First-principles data

## (001) slab in vacuum with 6 cation layers cleaved from bulk α-PbO$_{2}$-type GeO$_{2}$ (space group Pbcn), indexed on a 4.3 × 5.3 × 4.8 Å cell, 2×1 cell, with 2 H2O taken up on each face per 46 Å² cell
r²SCAN+rVV10 results
remark: not checked against measurements
effective CN in cation plane 1, numbered from the surface inward and averaged over both faces: 5.3
effective CN in cation plane 2, numbered from the surface inward and averaged over both faces: 5.9
effective CN in cation plane 3, numbered from the surface inward and averaged over both faces: 6.0

## hydroxylated α-Al$_{2}$O$_{3}$(0001) surface with 15.3 bridging OH groups per nm², O atom (in C4H10AlO4; bonded to 2 O) of the adsorbed product of the step O-AlMe(OiPr)* + O3 → O-AlMe(OCMe2-OOOH)* (earlier: AlMe2(OiPr) monomer binds at O-H and loses Me as CH4), coverage 0.73 per nm²
r²SCAN ΔSCF on r²SCAN+rVV10 geometries results
remark: its lab check passed, but had no case like this; the product may have lower forms; less sure, as electrons probably drifted into a level that the hole pulls down
O 1s binding energy (referenced to the vacuum level of the adsorbate-free surface, calibrated to one measured line): 538.92 eV
binding energy offset of the oxygen 1s photoemission peak from the substrate's own peak: 4.68 eV
final-state component of the O 1s CLS (referenced to the substrate line): 0.35 eV

## Ga$_{7}$AlAs$_{8}$ [F$\bar{4}$3m], Au$_\text{Al}$ center, an ordered alloy
r²SCAN with HSE06 band edges results
remark: such peaks were too low in GaN
PL peak position for radiative hole capture by the -2 charge state: 0.84 eV

## wurtzite GaN with Sr on 8.33% of the cation sites and Hf on 8.33% of the cation sites, stress-free, one quasi-random Ga40Sr4Hf4N48 cell, single domain
r²SCAN+rVV10 results
remark: not checked against measurements
piezoelectric modulus e$_{33}$: 0.92 C m⁻²
piezoelectric modulus e$_{31}$: -0.43 C m⁻²
piezoelectric modulus e$_{15}$: -0.33 C m⁻²
effective piezoelectric stress coefficient e$_{31}$,f of a clamped film: -0.76 C m⁻²

## monoclinic HfO2 [P21/c], Cd on Hf's site, charge -1, spin 1/2, about C1 symmetry, nucleus: Cd with 7 O at 2.15 to 2.46 Å, part of the defect, 2.46 Å from the atom with the most spin
r²SCAN on HSE06 geometries results
remark: this charge is never the stable one; the isotropic part lacks core polarization
isotropic hyperfine parameter a(¹¹¹Cd): 137 MHz
b(¹¹¹Cd) [A∥ = a + 2b]: -13.9 MHz

## single germanium vacancy near the boundary between SiO$_{2}$ and (110) Si$_{0.75}$Ge$_{0.25}$ pseudomorphically strained to silicon, 2.9 Å into the Si0.75Ge0.25 from interface 1, at a site bonded to 1 Ge + 3 Si
TASK results
remark: one site in one model; one charge is only metastable; the defect moves or rebonds away from this site; not converged with the cell's size; the same calculation in HSE06 missed its lab check
defect transition level (+2/0) above E$_{V}$ of Si$_{0.75}$Ge$_{0.25}$: -0.39 eV
defect transition level (-2/-3) above E$_{V}$ of Si$_{0.75}$Ge$_{0.25}$: 1.13 eV

## amorphous Al$_{2}$O$_{3}$ on an amorphous InGaZnO$_{4}$ substrate, O atom (bonded to 1 W at 1.78 Å and 2 Zn at 2.07 to 2.30 Å; bonded to the added W; 5.3 Å into the amorphous InGaZnO4 from the interface) at W on Ga's site with added H (charge +4; 6.7 Å into the amorphous InGaZnO4 from the interface) in a stack
PBEsol ΔSCF on HSE06 geometries results
remark: atoms' shifts narrowly missed their lab check; one small model of the interface; includes a wider rearrangement of the stack
O 1s CLS vs. the same atom with the defect absent: 0.66 eV
initial-state contribution to the O 1s core-level shift relative to the same atom without the defect: 0.99 eV
final-state contribution to the O 1s core-level shift relative to the same atom without the defect: -0.33 eV

## polar orthorhombic (Pca21) HfO$_{2}$ with N on 3.12% of the anion sites and compensating vacancies on 1.56% of the O sites, (001) film at -2% biaxial strain, Hf32O61N2 cell, uniform polarization reversal through the tetragonal structure
GGA-PBEsol results
remark: not checked against measurements
ΔE$_{sw}$ (switching barrier): 66.8 meV per formula unit
energy difference between the reversed and initial states at fixed dopant positions: 15.6 meV per formula unit
P$_{sp}$ (half the switching charge along c): 56.1 μC/cm²

## a-GaZnO (Ga:Zn = 1:1), Ga atom (with a share of the trapped electrons; neighbours O at 1.87, 1.93 and 1.98 Å; nearest metal Ga at 2.47 Å; 1.66 Å from the defect) at an O vacancy holding one H (charge -1; as H on metal; the missing O was bonded to 2 Ga and 2 Zn; nearest metals Ga at 1.1 Å, Ga at 1.7 Å, Zn at 2.3 Å, Zn at 2.4 Å and Zn at 3.5 Å)
r²SCAN results
remark: a learned potential made the glass; metals trap two of the electrons
s-electron gain inside the atomic sphere vs. the same atom with no defect: 0.10

## atomic nitrogen incorporated interstitially just below the Si-terminated (10$\bar{1}$2) facet of NbSi$_{2}$, the most weakly bound atom of an adsorbed layer of 4.9 N atoms/nm² (5 per cell), with the others left on the surface, most stable site up to 2.15 Å deep
rev-vdW-DF2 results
remark: this method missed its lab check on pure metals
energy with respect to surface-adsorbed N: 0.52 eV

## the gas-phase ligand exchange Si(CH3)4 + SiH3N(CH3)2 → Si(CH3)3(N(CH3)2) + SiH3CH3
PBE0-D3(BJ)//ωB97X-D3(BJ) results
remark: not checked against measurements
298 K activation enthalpy for the singlet channel measured from the separated-reactant asymptote: 205.9 kJ/mol

## W substituting for Ni at the Σ11 (113)[1-10] symmetric tilt grain boundary in fluorite NiSi2, one solute atom per 0.72 nm²
r²SCAN results
remark: not checked against measurements
solute segregation energy to the energetically preferred site from a substitutional site in bulk NiSi$_{2}$ (negative if bound): -0.73 eV

## cubic Y$_{2}$O$_{3}$ [Ia$\bar{3}$], Fe$_\text{Y}$ center, on the 8a site with 6 O neighbours at a mean 2.28 Å
DD-RSH-CAM results
remark: a further charge may be stable; this method missed its lab check
max. stable charge state q: 2 e

## Zr [P6$_{3}$/mmc], vacancy-assisted Zn migration, on Zr's site, paired with a vacancy of Zr
RPBE on r²SCAN geometries results
remark: not checked against measurements
migration energy in the (001) plane: 0.77 eV
upper bound on the 3D migration barrier: 0.84 eV
maximum saddle-point energy of the dopant-moving jumps, with the lowest dopant–vacancy pair as zero: 0.77 eV
vacancy–solute binding energy, positive for attraction: 0.03 eV

## GaN, Fe$_\text{Ga}$–B$_\text{Ga}$ pair, charge -1, spin 2, about C1 symmetry, nucleus: Ga with 4 N at 1.92 to 1.96 Å, 3.18 Å from the atom with the most spin
r²SCAN on HSE06 geometries results
remark: the isotropic part lacks core polarization; in a test radical the isotropic part was over 25% off the all-electron value
isotropic hyperfine parameter a(⁶⁹Ga): 11.0 MHz
axial hyperfine coupling constant b of ⁶⁹Ga (with A∥ = a + 2b): 0.75 MHz

## amorphous oxide with a metal composition of In:Ga:Zn = 10:1:1, In atom (bonded to 5 O; 3.46 Å from the defect) at an O vacancy (charge +2; the missing O was bonded to 3 In and 1 Ga; nearest metals Ga at 2.0 Å, In at 2.3 Å, In at 2.4 Å, In at 2.9 Å and In at 3.5 Å)
HSE06 on r²SCAN geometries results
remark: such values missed their lab check, which had only other elements; a learned potential made the glass; includes a lasting rearrangement of the glass
¹¹⁵In NMR quadrupolar coupling parameter C_Q: -222 MHz